Computed values

According to transition-state theory on rev-vdW-DF2//r²SCAN+rVV10, the reaction Hf(OtBu)4 → Hf(OtBu)3* + OtBu* (Hf(OtBu)4 = tetrakis(tert-butoxo)hafnium) at a full inhibitor layer of trimethoxy(propyl)silane (bound by Si(nPr)(OMe)3 → SiC5H13O2* + CH2O* + ½ H2; 2.0 per nm²) on pristine W(110) (1.48 nm² supercell, gas pressure 10 Pa) (remark: not checked against measurements; from a constrained structure, not a true saddle; the inhibitors move aside, over an unknown barrier; with estimated vibrations) has a log10[k(250 °C)/s⁻¹] for the adsorbed precursor state reacting of -34.9.
According to GGA-PBEsol, the band of the antisymmetric C-H stretch of CH3 bonded to N (the lower in wavenumber of 2 such; one mode per cell) at the reacting site after the step Hf(NEtMe)4 → Hf(NEtMe)3* + NEtMe* on clean p(2×2)-reconstructed Si(100) surface with asymmetric dimers (in-plane cell area of 1.2 nm²) (remark: not checked against measurements; the product may have lower forms) has an IR intensity per cell from the dynamic dipole normal to the surface of 4.3 km/mol.
According to r²SCAN with semicore states, an O atom (bonded to 3 In and 1 Zn at 2.02 to 2.32 Å) in amorphous InGaZnO4 (cooled at 270 K/ps) (defect-free, quenched sample 7) (remark: such values missed their lab check; a learned potential made the glass) has a ¹⁷O quadrupole coupling constant (C_Q) of -3.55 MHz.
At the LAK + Boltzmann transport with a constant relaxation time level, the Sc-Au compound ScAu4 in I4/m (at the r2SCAN equilibrium geometry) (remark: the same calculation in r2SCAN missed its lab check on Hall coefficients for a constant mean free path; a component's sign depends on the scattering that is assumed) shows a weak-field ordinary Hall coefficient at 295 K with the magnetic field along the a axis of 2.93 ×10⁻¹⁰ m³/C, a low-field ordinary Hall coefficient RH at 295 K for B ∥ c of -0.522 ×10⁻¹⁰ m³/C and a direction-averaged ordinary low-field Hall coefficient RH at 295 K (negative for electrons) of 1.78 ×10⁻¹⁰ m³/C.
At the r2SCAN meta-GGA level, ZrO2:Al (Pca2₁, 6.25% cation-site substitution, 1.56% of O sites vacant for charge balance) (ε = +1% (biaxial), (111) film, Zr30Al2O63 SQS supercell, uniform P reversal, spacer and polar layers trading places) (remark: the same calculation in r2SCAN+rVV10 missed its lab check; real films switch at far lower fields) shows an intrinsic coercive field for forward switching, from the steepest slope of the energy path of 5.0 MV/cm and an Ec,int from the path's maximum slope, backward direction of 1.4 MV/cm.
At the PBEsol ΔSCF on r²SCAN+rVV10 geometries level, an I atom (bonded to Si) of intact adsorbed SiI4 on amorphous Al2O3 with a surface OH density of 7.2 nm⁻² (surface coverage 0.90 nm⁻²) (remark: not checked against measurements; one small patch, and a learned potential made the glass; the surface is metastable, as it has a lower form; at best metastable, as a reacted form is lower) shows an I 3d5/2 BE shift (reference: I attached to Si in SiI4 vapor) of -2.99 eV.
According to PBEsol on r²SCAN+rVV10 geometries, rutile TiO2 with 2 Sc for Ti and 1 O vacancy in 8 formula units (lowest arrangement found, (110) film clamped to the lattice of RuO2, space group Imm2, the ideal rutile cell's axes a ≤ b) (remark: not checked against measurements; for one orientation of the dopants) has a mean Born effective charge Z*aa of Ti of 5.26 e, a mean Born charge of titanium in the b direction of 5.26 e, a mean Born effective charge Z*cc of Ti of 5.97 e, a mean Born effective charge Z*aa of Sc of 4.26 e, a mean Born charge of scandium in the b direction of 4.26 e and a mean Born effective charge Z*cc of Sc of 4.92 e.
At the GGA-PBEsol level, interstitial H in β-Si3N4 in P63/m (charge -1) (remark: its small supercell probably lowers the symmetry) shows an on-site spring constant k_min of hydrogen in the most compliant direction of 6.6 eV/Å², an on-site IFC of H (intermediate axis) of 10.5 eV/Å² and a H self-force constant along the stiffest principal axis of 14.1 eV/Å².